Calculated properties

When RuRhPtNi (Pmmm) is calculated with SevenNet-0 (machine-learned potential), the formation energy per atom is 0.04 eV per atom.
We ran RPBE+D3 on B4N3Sb (P-6m2) and found that its formation energy per atom is 1.23 eV per atom.
When Mn<sub>2</sub>Ti<sub>2</sub>Fe<sub>4</sub>Ge<sub>7</sub> (I4/mmm) is calculated with DFT-PBE, the formation energy per atom is -0.23 eV per atom.
We ran revPBE on In<sub>3</sub>BiSe<sub>2</sub>Te<sub>4</sub> (Imm2) and found that its formation energy per atom is -0.19 eV per atom.
We ran DFT-PBEsol on Al<sub>2</sub>NP (P3m1) and found that its formation energy per atom is -0.70 eV per atom.
When ZnPbS2 (Pmmn) is calculated with vdW-DF-cx (remark: doubtful: it includes the strain energy of another functional's geometry), the formation energy per atom is -0.58 eV per atom.
We ran RPBE on TiSc<sub>3</sub>N<sub>4</sub> (Pm-3m) and found that its formation energy per atom is -1.66 eV per atom.
We ran DFT-PBEsol on Au<sub>3</sub>AgO<sub>2</sub> (R-3m) and found that its formation energy per atom is 0.01 eV per atom.
We ran MACE-MPA-0 (machine-learned potential) on Mo<sub>2</sub>W<sub>2</sub>SeTe<sub>7</sub> (Pm) (remark: doubtful: it includes the strain energy of another functional's geometry) and found that its formation energy per atom is -0.24 eV per atom.
We ran PBE+D3(BJ) on MoNbSe<sub>3</sub>Te (P3m1) and found that its formation energy per atom is -0.64 eV per atom.
When α-Si3N4 (P31c) is calculated with PET-OMat-S+D3(BJ) (machine-learned potential), the formation energy per atom is -1.28 eV per atom. Experiment gives it a formation enthalpy of -828.9 kJ/mol (α).
We ran rSCAN on delta-WN (P-6m2) and found that its formation energy per atom is -0.19 eV per atom. Measurements on it find a formation enthalpy of -0.127 eV/atom (δ, WC-type, 298 K).
When Mn<sub>2</sub>Sc Laves phase is calculated with DFT (LDA), the formation energy per atom is -0.20 eV per atom.
We ran MACE-MPA-0 (machine-learned potential) on NbZr<sub>6</sub>N<sub>7</sub> (R-3m) and found that its formation energy per atom is -1.64 eV per atom.
When Cd<sub>5</sub>S<sub>4</sub>Se (I-4m2) is calculated with DFT-PBEsol, the formation energy per atom is -0.61 eV per atom.
When NbCrHfN<sub>3</sub> (I4mm) is calculated with PET-OMat-S (machine-learned potential), the formation energy per atom is -1.06 eV per atom.
When GaSc<sub>3</sub>N<sub>4</sub> (R-3m) is calculated with DFT-PBE (remark: doubtful: it includes the strain energy of another functional's geometry), the formation energy per atom is -1.43 eV per atom.
When Rb2CdHfSe4 (P-6m2) is calculated with rev-vdW-DF2, the formation energy per atom is -0.81 eV per atom.
We ran PET-OMat-S (machine-learned potential) on NiCdTe<sub>2</sub> (Cm) and found that its formation energy per atom is -0.15 eV per atom.
We ran DFT-PBEsol on CoRh (R-3m) (remark: doubtful: it includes the strain energy of another functional's geometry) and found that its formation energy per atom is 0.11 eV per atom.
We ran SevenNet-0 (machine-learned potential) on Al<sub>2</sub>YLaO<sub>6</sub> (I-42m) and found that its formation energy per atom is -3.32 eV per atom.
We ran DFT (LDA) on AlGaN<sub>2</sub> (R3m) and found that its formation energy per atom is -1.18 eV per atom.
We ran DFT-PBE on HgBa<sub>2</sub>O<sub>3</sub> (C2/c) and found that its formation energy per atom is -2.01 eV per atom.
We ran DFT-r2SCAN on Ru<sub>2</sub>TaTi (P4/mmm) (remark: doubtful: it includes the strain energy of another functional's geometry) and found that its formation energy per atom is -0.59 eV per atom.